DFT results

Compound  Space group  System  Functional  Remark  Result  measured
SrZnOS  P63mc  -  r2SCAN+rVV10  -  density 4.41 g/cm³; energy above competing phases 0 meV/atom; cohesive energy 4.47 eV/atom  -
matlockite-type lead bromofluoride  -  -  hybrid DFT (HSE06)  -  theoretical band gap 3.6 eV  -
sodium vanadium chloride NaVCl₃  P6₃22  -  DFT (PBE)  -  density 2.49 g/cm³; energy above competing phases -4 meV/atom; cohesive energy 3.63 eV/atom  -
zirconium technetium boride ZrTcB₄  Cmmm  -  DFT (r2SCAN)  -  formation energy -0.7 eV per atom  -
MnVF6  R-3  -  r2SCAN+U  -  volume 13 Å³ per atom  -
B2 barium telluride  -  -  HSEsol  -  theoretical band gap 1.3 eV  -
Li11MoTc9O40  Amm2  -  DFT (r2SCAN)  -  density 3.55 g/cm³; energy above competing phases 18 meV/atom; cohesive energy 5.00 eV/atom  -
G-phase Ti₆Ni₇Al₁₆  -  -  DFT (r2SCAN)  -  net magnetic moment 0.0 μB per atom  -
copper gallium bromide CuGaBr₄  P4̄2c  -  DFT (r2SCAN)  -  formation energy -0.8 eV per atom  -
silver manganese oxide AgMn₃O₆  C2/m  -  r2SCAN+U  -  density 5.24 g/cm³; energy above competing phases 23 meV/atom  -
cesium hexachlorohafnate  P3̄m1  -  HSEsol  -  net magnetic moment 0.0 μB per atom  -
B2 Cd1 O6 Pt1  R3̄  gap: HSE06, wavelength: 589, thickness: 500  r2SCAN+rVV10 with independent particles and HSE06's gap  -  electronic permittivity by independent particles 4.38  -
barium lanthanum iron oxide BaLa₂FeO₅  I4/mcm  -  DFT (PBE)  -  largest atomic moment 3.07 μB; magnetisation 0.33 T; size of the spin polarisation at Fermi level 100 %; lead of parallel spins over the best other order 14.5 meV per magnetic atom  -
barium nickel oxide Ba₃NiO₄  P4/mbm  -  r2SCAN+U  -  volume 18 Å³ per atom  -
ThFe2Ge2  I4/mmm  -  DFT (r2SCAN)  -  formation energy -0.4 eV per atom  -
tricalcium tungstate  R3̄  -  PBEsol, fully quasi-harmonic  -  mean linear thermal expansion at 300 K in the full quasi-harmonic approximation by PBEsol 9.0 10⁻⁶/K  -
CrRuF7  P-1  -  r2SCAN+U  -  density 4.26 g/cm³; energy above competing phases 51 meV/atom  -
samarium iron carbide SmFeC₂  Amm2  double counting: fixed, kelvin: 600  PBEsol+DMFT at 600 K with a fixed double counting  4f levels left out  magnetic ions' share of the states at the poorer edge of the gap by DMFT, taken as 0 if there is no gap or a wide band sets it 0.0 %  -
CsNbI3  P63/mmc  u: 3.6, double counting: following, kelvin: 600  PBEsol+DMFT at 600 K with U = 3.6 eV, paramagnetic  -  paramagnet's gap by DMFT 0.0 eV; paramagnet's largest lasting local moment along one axis by DMFT 2.3 μB; largest instantaneous local moment along one axis by DMFT 2.58 μB  -
YTh2SiN5  P4/ncc  gap: G0W0, wavelength: 589, thickness: 500  DFT (r2SCAN)  -  theoretical Kane energy of the transition across the least direct gap 0.63 eV  -
Cr3S4-type FeTi₂S₄  C2/m  -  DFT (r2SCAN)  -  density 3.92 g/cm³; energy above competing phases 2 meV/atom; cohesive energy 5.02 eV/atom; states at Fermi level 0.39 per eV per atom  density 3.95 g/cm³ (heideite)
calcium ruthenium phosphide CaRuP  P4/nmm  -  DFT (r2SCAN)  -  bulk modulus 42 GPa  -
potassium actinium bismuth sulfide KAc₅Bi₄S₂  P3̄m1  -  optB86b-vdW  -  formation energy -1.3 eV per atom  -
H1 Mo1 O3  Ama2  -  r2SCAN+rVV10  -  volume 11 Å³ per atom  -